Zn on Si's site near the interface of amorphous SiO2 on amorphous InGaZnO4, 1.1 Å into the amorphous SiO2 from interface 1, at a site bonded to 4 O | HSE06 (remark: one site in one model; this method missed its lab check) | one third of the trace of the 17O hyperfine tensor A, atom with the most spin, charge state +1: -27.3 MHz
extra O atom at an interstitial site near the amorphous HfO₂/amorphous InGa₃Zn₂O₈ interface, 0.7 Å inside a-HfO₂ from interface 1, coordinated by 2 O (q = +2) or by 2 Hf and 2 Zn (q = -2) | HSE06 (remark: one site in one model; this method missed its lab check) | one third of the trace of the 17O hyperfine tensor A, atom with the most spin, charge state -1: -66.4 MHz